Simulation summary

free-standing (101) slab of tetragonal (P42/nmc) HfO2 with 5 cation layers, planes indexed in a 3.6 × 3.6 × 5.2 Å lattice, strained by +3% along both in-plane axes, bare surfaces, constrained to retain its symmetry by r²SCAN+rVV10 (remark: not checked against measurements; keeps its phase only while its symmetry is held) -> mean cation–O bond length for 3-coordinate O at the surface 2.27 Å, mean net Bader charge of surface O coordinated to 3 metal atoms -1.34 e, mean cation–O bond length for 4-coordinate O at the surface 2.23 Å, mean net Bader charge of surface O coordinated to 4 metal atoms -1.32 e